compound, case, functional, remark, result
the reaction N(CH3)2* → CH3NCH2* + H* on Al-terminated Al3Ta(110) precovered with 8.6 O per nm², 1.4 nm² cell, harmonic transition-state theory on RPBE//rev-vdW-DF2, the surface itself rearranges; the layer rearranges into a lower form than its reference; the layer has a lower arrangement that the search missed; counts from the reactant's rearranged layer; the search may have missed a lower arrangement of the layer, log10 of the forward rate constant in s⁻¹ (200 °C) -2.4; log10 of the forward rate constant in s⁻¹ (300 °C) 0.5; log10 of the forward rate constant in s⁻¹ (400 °C) 2.5
reaction Ti(N(CH3)2)2Cl2* + H* → Ti(N(CH3)2)2Cl* + HCl* on Al-terminated Al3Ti(110) precovered with 17.1 H per nm², in-plane cell area 1.4 nm², harmonic transition-state theory on optB88-vdW//rev-vdW-DF2, "the same calculation in rev-vdW-DF2 missed its lab check on clean surfaces' barriers; the layer rearranges into a higher form than its reference, and a lower one may exist; the search may have missed a lower arrangement of the layer; only an estimate, as no saddle converged; may be too fast, as any rise to the separated fragments isn't counted", "log10 of the forward rate constant in s⁻¹ (200 °C, per site at unit coverages) -11.4; log10 of the forward rate constant in s⁻¹ (300 °C, per site at unit coverages) -7.0; log10 of the forward rate constant in s⁻¹ (400 °C, per site at unit coverages) -4.0"